MACE-MPA-0 (machine-learned potential) gives La6AlCrO2 (#225) a volume per atom of 26 Å³/atom. r²SCAN gives the neutral point defect P_Au in Ba3Au2Zn2P4 (#164) (periodic cell with 33 atoms) a mean outward displacement of first-shell atoms from the defect site of 0.092 angstrom and a maximum change in position of a host atom of 0.098 angstrom.